{"compound": "In4P2AsSb", "space_group": "P3m1", "system": "Ga substituting for In (next to 3 P and 1 Sb), 1 in 16", "method": "HSE06", "remark": "doubtful: the run may have ended in a false, metastable or unconverged electronic or spin state", "computed electronic gap between occupied and empty levels [eV]": 0.099}
{"compound": "NiAs-type niobium monosulfide(10-10) surface", "space_group": "P63/mmc, no. 194", "system": "film thickness 11.3 Å", "method": "PBEsol", "electronic density of states near the Fermi level (within about 0.2 eV) [states/eV per atom]": 0.635}
{"compound": "CuCdAlS3", "space_group": "Cm", "system": "(010) surface, 7.6 Å film", "method": "BEEF-vdW", "electron affinity χ [eV]": 4.1}
{"compound": "magnesium indium vanadium oxide MgInVO4", "space_group": "Imma, no. 74", "system": "Pb on the In site (Pb_In), on 1 of 4 sublattice sites", "method": "r2SCAN", "remark": "doubtful: the cell's symmetry or starting geometry may have kept it from a lower structure", "substitution energy E_sub [eV]": 2.6}
{"compound": "La2CoAg intermetallic", "space_group": "P21/m, no. 11", "system": "(110) slab, film thickness 10.3 Å", "method": "mBEEF", "electronic density of states near the Fermi level (within about 0.2 eV) [states/eV per atom]": 0.742}
{"compound": "Ca2Pd2Au3 intermetallic", "space_group": "C2/m, no. 12", "method": "PBEsol", "electronic density of states near the Fermi level (within about 0.2 eV) [states/eV per atom]": 0.345}
{"compound": "vanadium chromium boride V2CrB6", "space_group": "P6/mmm, no. 191", "system": "(10-10) slab, film thickness 13.3 Å", "method": "PBEsol", "workfunction [eV]": 5.4}
{"compound": "indium gallium nitride InGaN2", "space_group": "Cc, no. 9", "system": "neutral Ga vacancy (VGa) (site 2 of 2), 32 atoms per supercell, pure elements as reference", "method": "N12", "remark": "doubtful: it includes the strain energy of another functional's geometry", "formation enthalpy [eV]": 7.0}